[hybrid DFT (HSE06)] rhombohedral Ni2AuSn4 (R-3m), substitutional vanadium on the tin site (10-fold site), 1 in 16: electronic density of states near the Fermi level (within about 0.4 eV) = 0.302 states/eV per atom, spin polarization near E_F = 5.83 %, total spin moment per cell = 2.697 μ_B, largest atomic spin magnetic moment = 2.382 μ_B
[DFT (r2SCAN)] cubic NbVF6 (Fm-3m) (remark: not the ground state; doubtful: the run may have ended in a false, metastable or unconverged electronic or spin state): electronic density of states near the Fermi level (within about 0.4 eV) = 0.628 states/eV per atom, spin polarization near E_F = -59.33 %
[DFT (r2SCAN)] hexagonal Ta2Co3Si (P6_3/mmc): electronic density of states near the Fermi level (within about 0.4 eV) = 0.928 states/eV per atom
[DFT (PBEsol)] anti-ThCr2Si2-type La2BiO2, substitutional rhodium on the bismuth site (Rh(Bi)), 1 in 5: electronic density of states near the Fermi level (within about 0.4 eV) = 0.193 states/eV per atom
[r²SCAN+D3(BJ)] orthorhombic Ti5NbRu6 (Immm), neutral titanium vacancy (V(Ti)) (site 2 of 3), 24-atom cell: electronic density of states near the Fermi level (within about 0.4 eV) = 0.308 states/eV per atom
[DFT (PBEsol)] SrCa2Cu2 (Cc), neutral Ca vacancy (3-fold site), 30-atom cell: electronic density of states near the Fermi level (within about 0.4 eV) = 0.649 states/eV per atom
[DFT (LDA)] tetragonal TiRh3In2 (P4/mmm): electronic density of states near the Fermi level (within about 0.4 eV) = 0.590 states/eV per atom
[hybrid DFT (HSE06)] Sr2Ni4Ga3Sn (C222), Tl substituting for Ga (4-fold site), 1 in 9: electronic density of states near the Fermi level (within about 0.4 eV) = 0.413 states/eV per atom